Crystal & Symmetry & System & Theory & Result & measured \\
\hline
Fe4Co2PdNi & P4mm & at 6 GPa & DFT-PBEsol & change in volume -2.653 % & - \\
Y₂CS & R-3m & - & LAK & calculated band gap 0.31 eV & - \\
ordered LaCdSi₀.₂₅Ge₀.₇₅ & C2 & - & PET-MAD-S 1.6 (machine-learned potential) & volume 25.6 Å³ per atom & - \\
InAlS₂Se & Cmc2₁ & +3% (010) biaxial strain & HSE06+D3 & volume 24.4 Å³ per atom & - \\
CSe₂ & Cmce & pressurized to 4 GPa & GW (G0W0@HSE06) & calculated smallest direct gap 2.676 eV & - \\
HfTeHI & R3m & +6.75% shear strain between [1-100] and [0001] & DD-PBE0 & calculated smallest direct gap 2.574 eV & - \\
MgCdCoAs₂O₈ & P1 & -0.8% (001) biaxial strain & DFT-PBEsol & largest spin moment on one atom 2.568 μB; energy relative to the unstrained cell 0.982 meV/atom; mean in-plane stress, positive in tension -1.270 GPa & - \\
ordered Al₀.₂₅Ga₀.₇₅SnS & Pm & - & DFT (LDA) & density of states within about 0.4 eV of the Fermi level 0.319 states/eV per atom & - \\
CaYSe₂ & Fd-3m & - & DFT-r2SCAN & density of states within about 0.4 eV of the Fermi level 0.356 states/eV per atom; energy relative to the P4/mmm order -1.420 meV/atom & - \\
Cu4NiSn & C2 & - & DFT-r2SCAN & volume 12.8 Å³ per atom & - \\
NiZnAs & F-43m & - & DFT (LDA) & density of states within about 0.2 eV of the Fermi level 0.391 states/eV per atom; mean Fermi velocity 7.338 10⁵ m/s & - \\
cubic PbTiO₃ & Pm-3m & - & DFT-r2SCAN & lattice constant a 3.940 Å; density 8.230 g/cm³; mean distance to the nearest neighbour 2.133 Å & a = 3.97 Å (cubic); PbTiO3 (perovskite, P4mm): density = 8.014 g/cm³ (from unit-cell volume) \\